Calculated properties

baddeleyite (ZrO2), niobium–lanthanum complex (Nb_Zr–La_Zr), charge +1, spin 1/2, about C1 symmetry, nucleus: Zr with 7 O at 2.03 to 2.26 Å, 2.26 Å from the atom with the most spin by DD-PBE0 on HSE06 geometries (remark: a lower, rearranged state exists; the isotropic part is numerically unsure by about 3 MHz; the isotropic part lacks core polarization) -> a_iso(⁹¹Zr) 4.50 MHz
ordered Hf0.5Zr0.5O2 in No. 7, titanium–gallium complex (Ti_Hf–Ga_Hf), polar orthorhombic phase, Hf and Zr in alternate (001) planes, charge 0, spin 1/2, about C1 symmetry, nucleus: Zr with 7 O at 2.03 to 2.25 Å, 2.18 Å from the atom with the most spin by PBEsol on HSE06 geometries (remark: hardly checked against measurements for such a metal; a lower, rearranged state exists; the isotropic part is numerically unsure by about 3 MHz; the isotropic part lacks core polarization) -> a_iso(⁹¹Zr) 4.17 MHz